[MACE-MPA-0 (machine-learned potential)] Mg2Sn2PbTe5 (space group I4mm), [110] axis strained uniaxially by +3%: volume = 32.0 Å³ per atom
[SOGGA] Li2RaGeSe4 (space group I-42m), -2.4% uniaxial strain along [100], other dimensions held: mean electron effective mass = 0.37 electron masses